First-principles data

Zr4Al11Si (space group Pmmm) by r2SCAN => mean Bader atomic volume of zirconium 16.2 Å^3, mean Bader atomic volume of aluminum 16.8 Å^3, mean Bader atomic volume of silicon 22.6 Å^3
KBPO4F (space group Cc) by r2SCAN => mean Bader atomic volume of potassium 19.6 Å^3, mean Bader atomic volume of boron 1.1 Å^3, mean Bader atomic volume of phosphorus 2.8 Å^3, mean Bader atomic volume of oxygen 15.8 Å^3, mean Bader atomic volume of fluorine 15.1 Å^3
Na3AlP3O9N (space group P213) by r2SCAN => mean Bader atomic volume of sodium 9.0 Å^3, mean Bader atomic volume of aluminum 3.2 Å^3, mean Bader atomic volume of phosphorus 2.9 Å^3, mean Bader atomic volume of oxygen 16.3 Å^3, mean Bader atomic volume of nitrogen 14.0 Å^3
C12H26Cl4N2O2Pt (space group P-1) by r2SCAN+rVV10 => mean Bader atomic volume of nitrogen 12.8 Å^3, mean Bader atomic volume of hydrogen 6.6 Å^3, mean Bader atomic volume of platinum 13.7 Å^3, mean Bader atomic volume of carbon 8.6 Å^3, mean Bader atomic volume of oxygen 13.0 Å^3, mean Bader atomic volume of chlorine 30.3 Å^3
K3NpSe4 (space group P2/c) by r2SCAN+rVV10 => mean Bader atomic volume of potassium 22.1 Å^3, mean Bader atomic volume of neptunium 20.0 Å^3, mean Bader atomic volume of selenium 41.2 Å^3
Cu6Zn5In (space group Cmmm) by r2SCAN => mean Bader atomic volume of copper 13.0 Å^3, mean Bader atomic volume of zinc 12.5 Å^3, mean Bader atomic volume of indium 16.7 Å^3
Ag6Se2S (space group C2/c) by r2SCAN => mean Bader atomic volume of silver 22.6 Å^3, mean Bader atomic volume of selenium 29.2 Å^3, mean Bader atomic volume of sulfur 21.3 Å^3
Co2AgZn3 (space group Cmmm) by r2SCAN => mean Bader atomic volume of cobalt 12.9 Å^3, mean Bader atomic volume of silver 16.6 Å^3, mean Bader atomic volume of zinc 12.5 Å^3
C2H10CeCl3O3 (space group P-1) by r2SCAN+rVV10 => mean Bader atomic volume of cerium 18.3 Å^3, mean Bader atomic volume of hydrogen 4.8 Å^3, mean Bader atomic volume of carbon 9.3 Å^3, mean Bader atomic volume of oxygen 15.3 Å^3, mean Bader atomic volume of chlorine 30.8 Å^3
CaBi2O4 (space group Fdd2) by r2SCAN => mean Bader atomic volume of calcium 11.9 Å^3, mean Bader atomic volume of bismuth 19.6 Å^3, mean Bader atomic volume of oxygen 16.2 Å^3
K3LaSc2Te6 (space group C2/m) by r2SCAN+rVV10 => mean Bader atomic volume of potassium 22.4 Å^3, mean Bader atomic volume of lanthanum 23.3 Å^3, mean Bader atomic volume of scandium 12.3 Å^3, mean Bader atomic volume of tellurium 49.2 Å^3
Sn(OH)Cl (space group C2/m) by r2SCAN+rVV10 => mean Bader atomic volume of tin 22.3 Å^3, mean Bader atomic volume of oxygen 13.9 Å^3, mean Bader atomic volume of hydrogen 2.4 Å^3, mean Bader atomic volume of chlorine 29.8 Å^3